compound & symmetry & case & theory & remark & result \\
\hline
a-ZrO2 on a-Al2O3 & - & Zr atom (bonded to 6 O at 2.04 to 2.16 Å; 2.4 Å from the defect's centre; 2.8 Å into the amorphous ZrO2 from the interface) at an O vacancy (charge +2; 1.9 Å into the amorphous ZrO2 from the interface) in a stack & HSE06 ΔSCF & atoms' shifts narrowly missed their lab check; one small model of the interface; includes a wider rearrangement of the stack; atoms move off their sites; the defect has rebonded away from its first site & E_B(Zr 3d, with defect) − E_B(Zr 3d, same atom without defect) 0.48 eV \\
Hf0.5Zr0.5O2/SiO2 bilayer on (001) silicon & - & Zr atom (bonded to 6 O at 1.94 to 2.64 Å; 4.2 Å from the defect's centre; 4.7 Å into the amorphous Hf0.5Zr0.5O2 from the SiO2/Hf0.5Zr0.5O2 interface nearest the channel's upper face) at interstitial H (charge +1; 1.4 Å into the amorphous Hf0.5Zr0.5O2 from the SiO2/Hf0.5Zr0.5O2 interface nearest the channel's lower face) in a stack & PBEsol ΔSCF on HSE06 geometries & atoms' shifts narrowly missed their lab check; one small model of the interface; a final state kept from drawing electrons into an empty level & Zr 3d BE shift (reference: mean peak position inside the amorphous Hf0.5Zr0.5O2, defect absent) -0.04 eV; Zr 3d ΔBE (initial-state part, ref. mean BE inside a-Hf0.5Zr0.5O2 without the defect) -0.05 eV; core-hole relaxation contribution to the Zr 3d chemical shift vs. the defect-free a-Hf0.5Zr0.5O2 interior average 0.01 eV \\
HfZrO4 & Pc & Ta on Hf's site next to a vacancy of O, polar orthorhombic phase, Hf and Zr in alternate (001) planes, charge -1, on the O site with 2 Hf at 2.12 to 2.24 Å and 2 Zr at 2.15 to 2.26 Å, atom: Zr with 6 O at 2.06 to 2.27 Å, 2.1 Å from the defect & PBEsol ΔSCF on r²SCAN geometries & such values missed their lab check, which had only other elements & Zr 3d XPS chemical shift relative to the defect-free host -1.70 eV \\
monoclinic ZrO2 & P21/c & Y on Zr's site next to interstitial H, charge 0, atom: Zr with 7 O at 2.09 to 2.20 Å and 1 H at 2.36 Å, 2.4 Å from the defect & r²SCAN ΔSCF & such values missed their lab check, which had only other elements & Zr 3d XPS chemical shift relative to the defect-free host 0.16 eV; initial-state contribution to the Zr 3d core-level shift relative to the perfect crystal 0.15 eV; core-hole screening component of the zirconium 3d XPS chemical shift vs. the defect-free crystal 0.01 eV \\
A-type La2O3 & - & oxygen-zirconium pair (O_i–Zr_La), charge -1, atom: Zr with 5 O at 1.94 to 2.24 Å, part of the defect & HSE06 ΔSCF on r²SCAN geometries & such values missed their lab check, which had only other elements & Zr 3d BE shift referenced to the zirconium-on-lanthanum defect with charge +1 -0.87 eV \\
orthorhombic Hf0.5Zr0.5O2 between TiN(111) electrodes with 5.6 more O per nm² & - & Zr atom (bonded to 6 O at 2.05 to 2.26 Å and 1 F at 2.25 Å; bonded to the added F; 3.0 Å into the orthorhombic Hf0.5Zr0.5O2 from the electrode's outer plane that the polarization points away from) at interstitial F (2.1 Å into the orthorhombic Hf0.5Zr0.5O2 from the electrode's outer plane that the polarization points away from) in a stack & r²SCAN ΔSCF & atoms' shifts narrowly missed their lab check; one small model of the interface; the oxide has a head-to-head domain wall; without the defect, a final state screened by an electron from the metal, up to 1 eV under the poorly screened one; a final state screened by an electron from the metal, up to 1 eV under the poorly screened one & E_B(Zr 3d, with defect) − E_B(Zr 3d, same atom without defect) -0.06 eV \\
alpha-quartz SiO2 & P3221 & Zr on Si's site next to interstitial K, charge +1, atom: Zr with 4 O at 1.93 to 1.96 Å, part of the defect & HSE06 ΔSCF on r²SCAN geometries & such values missed their lab check, which had only other elements & Zr 3d BE shift referenced to the zirconium-on-silicon defect with charge 0 1.03 eV \\
amorphous Hf0.5Zr0.5O2 on amorphous SiO2 & - & Zr atom (bonded to 5 O at 1.88 to 2.31 Å; 4.2 Å from the defect's centre; 2.0 Å into the amorphous Hf0.5Zr0.5O2 from the interface) at an O vacancy (charge +2; 5.6 Å into the amorphous Hf0.5Zr0.5O2 from the interface) in a stack & r²SCAN ΔSCF on HSE06 geometries & atoms' shifts narrowly missed their lab check; one small model of the interface; includes a wider rearrangement of the stack & Zr 3d BE shift (reference: mean peak position inside the amorphous Hf0.5Zr0.5O2, defect absent) 0.12 eV \\
amorphous ZrO2 layer between (001)-oriented TiN electrodes with an additional 5.2 oxygen atoms per square nanometre & - & Zr atom (bonded to 5 O at 2.08 to 2.18 Å, 1 F at 2.24 Å and 1 N at 2.73 Å; bonded to the added F; 2.7 Å into the amorphous ZrO2 from the electrode's outer plane) at F on O's site (1.9 Å into the amorphous ZrO2 from the electrode's outer plane) in a stack & PBEsol ΔSCF on r²SCAN geometries & atoms' shifts narrowly missed their lab check; one small model of the interface; a final state screened by an electron from the metal, up to 1 eV under the poorly screened one; the shift's zero is unsure by a few tenths of an eV & Zr 3d binding energy minus its average over sites 3 to 5.5 Å from the metal in amorphous ZrO2 without the defect 0.31 eV; initial-state part of the Zr 3d XPS chemical shift, measured from the mean line position 3–5.5 Å away from the metal in amorphous ZrO2 with the defect absent 0.53 eV; Zr 3d ΔBE, final-state part (ref. mean line 3–5.5 Å from the metal in defect-free a-ZrO2) -0.22 eV \\
β-Ga2O3 & - & hydrogen-zirconium pair (H_i–Zr_Ga), charge 0, on the Ga site with 6 O at 1.94 to 2.07 Å, atom: Zr with 1 H at 2.03 Å and 6 O at 2.05 to 2.29 Å, part of the defect & HSE06 ΔSCF on r²SCAN geometries & such values missed their lab check, which had only other elements & Zr 3d BE shift referenced to the zirconium-on-gallium defect with charge +1 -0.88 eV \\
wurtzite AlN & - & zirconium-magnesium pair (Zr_Al–Mg_Al), charge 0, atom: Zr with 5 N at 1.99 to 2.90 Å, part of the defect & HSE06 ΔSCF on r²SCAN geometries & such values missed their lab check, which had only other elements & Zr 3d BE shift referenced to the zirconium-on-aluminum defect with charge +1 -0.64 eV \\
cubic Y2O3 & Ia-3 & Zr on Y's site next to Zr on Y's site, charge 0, on the Y site with 6 O at 2.25 to 2.33 Å, atom: Zr with 6 O at 2.10 to 2.72 Å, part of the defect & r²SCAN ΔSCF & such values missed their lab check, which had only other elements & Zr 3d BE shift referenced to the zirconium-on-yttrium defect with charge +1 -1.54 eV; initial-state contribution to the Zr 3d core-level shift relative to substitutional Zr on the Y site in charge state +1 -0.82 eV; final-state contribution to the Zr 3d core-level shift relative to Zr on the Y site in charge state +1 -0.72 eV \\
monoclinic HfO2 & P21/c & vacancy-zirconium pair (V_O–Zr_Hf), charge -2, on the O site with 4 Hf at 2.14 to 2.25 Å, atom: Zr with 6 O at 2.11 to 2.30 Å, part of the defect & PBEsol ΔSCF on r²SCAN geometries & such values missed their lab check, which had only other elements; the ground state's spin is unsure; less sure, as charge may have moved towards the hole & Zr 3d BE shift referenced to the zirconium-on-hafnium defect with charge 0 -2.73 eV \\